{"compound": "tetragonal (P42/nmc) Hf0.5Zr0.5O2:Mg with Mg at a cation-site fraction of 3.12% and compensating V_O at an O-site fraction of 1.56%", "system": "in-plane lattice fixed to the polar phase's (111) plane at -1% biaxial strain, most stable orientation of this phase, one Zr16Hf15MgO63 special quasirandom structure", "method": "DFT (LDA)", "remark": "not checked against measurements; the tetragonal cell is distorted, and is tetragonal only on average", "smallest of the three pseudocubic lattice parameters [Å]": 5.028, "intermediate edge length of the pseudocubic cell [Å]": 5.034, "longest edge of the pseudocubic cell [Å]": 5.099}
{"compound": "NiSi2", "system": "densely packed, square-faceted A step on the (111) facet, fluorite structure, unreconstructed, Si-Ni-Si trilayer-terminated terraces, single-layer step, vicinal (223) surface, terrace width 15.4 Å, most stable edge termination in PBEsol at mid-range chemical potentials, lowest-coordinated atom 5-fold Si, stoichiometric", "method": "RPBE on rescaled PBEsol geometries", "remark": "the same calculation in r2SCAN+rVV10 missed its lab check", "step formation energy E_step per unit cell along the step [meV]": 567, "E_step per unit length [meV/Å]": 146.4}
{"compound": "non-crystalline Si3N4 with 4.3 surface NH2 and 4.3 surface NH per square nanometer", "system": "bis(cyclopentadienyl)dimethylhafnium adsorbed, surface cell area 1.16 nm²", "method": "r²SCAN+rVV10", "remark": "one patch of a glass that a learned potential made; the slab has a lower form", "nearest-neighbor distance from the molecule's C to surface H [Å]": 2.35, "adsorbate net charge from Bader analysis [e]": 0.00}
{"compound": "alpha-quartz GeO2", "system": "Si interstitial (Si_i)", "method": "DFT-r2SCAN", "remark": "the spin is unsure; a lower state may be missing; the guest may have taken a host atom's site", "unpaired-electron count n_unp at a net charge of +4": 0.0, "unpaired-electron count n_unp at a net charge of +3": 1, "unpaired-electron count n_unp at a net charge of +2": 0.0}
{"compound": "isolated neutral Zr–Lu diatomic system", "system": "lowest state found, E(AB) − E(A) − E(B)", "method": "scalar-relativistic LDA", "remark": "not checked against measurements", "pair interaction energy at an interatomic distance of 1.4 Å [eV]": 31.87, "pair interaction energy at an interatomic distance of 1.5 Å [eV]": 19.22, "pair interaction energy at an interatomic distance of 1.6 Å [eV]": 11.03, "pair interaction energy at an interatomic distance of 1.8 Å [eV]": 2.266, "pair interaction energy at an interatomic distance of 2 Å [eV]": -1.104, "pair interaction energy at an interatomic distance of 2.2 Å [eV]": -2.398}
{"compound": "the gas-phase dissociation SbH2(NH2)⁺ → SbH(NH2)⁺ + H", "method": "ωB97M-V//ωB97X-D3(BJ)", "remark": "not checked against measurements", "dissociation energy at 0 K [eV]": 1.37}
{"compound": "elementary step CCCCC* → CCC* + C2* on Ni-terminated δ-phase Ni2Si(100) (b < a < c setting)", "method": "harmonic transition-state theory on RPBE//rev-vdW-DF2", "remark": "the surface itself rearranges", "log10 kf(200 °C) in s⁻¹": -5.5, "log10 kf(300 °C) in s⁻¹": -2.5, "log10 kf(400 °C) in s⁻¹": -0.3, "log10 of the reverse rate constant in s⁻¹ at 300 °C, per site at unit coverages": 0.2}
{"compound": "monoclinic (P21/c) HfO2 with Zr on 75% of cation sites, the dopants filling adjacent cation planes in turn, normal to the polar phase's b axis", "system": "Zr24Hf8O64 supercell, zero stress", "method": "r²SCAN+rVV10", "remark": "not checked against measurements", "mean electronic dielectric constant": 4.82}
{"compound": "wurtzite AlN with 50% Y on the cation sublattice", "system": "zero pressure, one Al24Y24N48 SQS, single-domain state", "method": "DFT-r2SCAN", "remark": "not checked against measurements", "elastic stiffness C11 [GPa]": 206, "elastic stiffness C12 [GPa]": 123, "elastic stiffness C13 [GPa]": 113, "elastic stiffness C33 [GPa]": 173, "elastic stiffness C44 [GPa]": 75}
{"compound": "amorphous InGaZnO4", "system": "O atom (neighbours Zn at 2.07 Å (which has 4 O), In at 2.10 Å (5 O), In at 2.18 Å (5 O), In at 2.32 Å (4 O); 2.56 Å from the defect) at an O vacancy (charge +1; the missing O was bonded to 2 In, 1 Ga and 1 Zn; nearest metals Zn at 2.2 Å, In at 2.3 Å, In at 2.3 Å, Ga at 2.5 Å and Zn at 3.3 Å)", "method": "DFT-r2SCAN", "remark": "not checked against measurements; a learned potential made the glass; the structure isn't a minimum in HSE06; it may ionize in a larger cell; this form is never the stable one in HSE06", "¹⁷O isotropic hfcc [MHz]": -93.0, "principal value of A(¹⁷O) with the smallest magnitude [MHz]": -82.0, "principal value of A(¹⁷O) with the second-largest magnitude [MHz]": -83.0, "principal value of A(¹⁷O) with the largest magnitude [MHz]": -113}
{"compound": "splitting of chemisorbed TiF3 into adsorbed TiF2 and a fluorine adatom on Al-terminated Al3Ti(110)", "method": "harmonic transition-state theory on r²SCAN+rVV10//rev-vdW-DF2", "remark": "the same calculation in rev-vdW-DF2 missed its lab check on barriers", "log10 of the reverse rate constant in s⁻¹ at 300 °C, per site at unit coverages": 11.6}
{"compound": "MgCp2 adsorbed on Si(110), with one H on each top Si atom", "system": "molecular adsorption, coverage 0.80 nm⁻²", "method": "RPBE-D3//r²SCAN+rVV10", "remark": "not checked against measurements", "ΔE_ads (negative means binding) [eV]": -0.33}
{"compound": "isolated neutral Cl–As diatomic system", "system": "lowest state found, E(AB) − E(A) − E(B)", "method": "scalar-relativistic MP2", "remark": "not checked against measurements", "pair interaction energy at an interatomic distance of 0.9 Å [eV]": 145.6, "pair interaction energy at an interatomic distance of 1 Å [eV]": 96.49, "pair interaction energy at an interatomic distance of 1.1 Å [eV]": 63.04, "pair interaction energy at an interatomic distance of 1.2 Å [eV]": 40.03, "pair interaction energy at an interatomic distance of 1.3 Å [eV]": 24.46, "pair interaction energy at an interatomic distance of 1.4 Å [eV]": 14.13}
{"compound": "TiF3(C2H4)⁻ formation by electron attachment to gas-phase TiF4(C2H4) with loss of a neutral fluorine atom", "method": "PBE0-D3(BJ)//ωB97X-D3(BJ)", "remark": "not checked against measurements", "thermochemical onset at 0 K [eV]": 3.21}
{"compound": "TiN", "system": "vacancy-assisted diffusion of substitutional Nb on Ti sites, path: the lowest for long-range travel", "method": "DFT-PBEsol", "remark": "not checked against measurements", "lowest principal component of the activation elastic dipole tensor, transition state minus the orientation average of the ground state (positive if the crystal expands) [eV]": -4.8, "middle eigenvalue of ΔP = P_saddle − ⟨P_ground state⟩, with ⟨ ⟩ the average over orientations (positive for lattice expansion) [eV]": 4.7, "highest principal value of the activation elastic dipole tensor (saddle point minus orientation-averaged ground state, positive for expansion) [eV]": 30.7}
{"compound": "tetragonal (P42/nmc) Hf0.5Zr0.5O2:Ni with Ni at a cation-site fraction of 9.38% and compensating V_O at an O-site fraction of 4.69%", "system": "stress-free, Zr15Hf14Ni3O61 SQS supercell, one configuration", "method": "HSE06 on r²SCAN+rVV10 geometries", "remark": "not checked against measurements; the tetragonal cell is distorted, and is tetragonal only on average", "calculated bandgap (counting any defect levels) [eV]": 4.81}